Calculated properties

Compound  Case  Functional  Remark  Result
F/Ge(100) at a coverage of 9.4 nm⁻² (substrate initially bare with p(2×2) buckled dimers)  recoil ejection of GeF from the surface, kick away from the surface along its normal, on GeF as a whole, 2 Ge-Ge and 2 Ge-F anchoring bonds, Ge 1.73 Å below the topmost atom, 1.28 nm² cell, 0 K  r2SCAN meta-GGA  Bader's method divides the host's own bonds unreliably  atoms-in-molecules (AIM) charge on the kicked Ge before the impulse 1.29 e; mean Bader charge ⟨q_Ge⟩ of its bonding partners before the recoil 0.01 e
Si₀.₅Ge₀.₅(100):OH,H with OH at the Si and H at the Ge of each dimer, alternating sides of the row  recoil ejection of GeH from the surface, center-of-mass impulse on GeH along the outward normal, with its Ge atom 2.14 Å below the highest atom and 3 Ge-Si bonds to the substrate, cell area 1.22 nm², T = 0 K  r2SCAN meta-GGA  Bader's method divides the host's own bonds unreliably  atoms-in-molecules (AIM) charge on the kicked Ge before the impulse 0.00 e; mean Bader charge ⟨q_Si⟩ of its bonding partners before the recoil 0.50 e